[DFT (PBEsol)] Co2Pt2GeSi3 (space group Pm): density = 10.33 g/cm^3, mean nearest-neighbour (NN) spacing = 2.321 Å, unit-cell edge length a = 5.306 Å, unit-cell parameter b = 3.400 Å, length of lattice vector c = 5.926 Å, angle β between the conventional lattice vectors a and c = 90.14 °
[MEAM (force field)] Pt3Cu (space group Pmmm), [001] axis strained uniaxially by +1.2%: volume = 14.4 A^3/atom
[DFT (PBE)] ZnS (space group R3m): calculated band gap = 2.04 eV [measured: ZnS (sphalerite, F-43m): band gap = 3.6 eV]
[PBE+SOC] HfSiC2 (space group P63mc): calculated band gap = 1.01 eV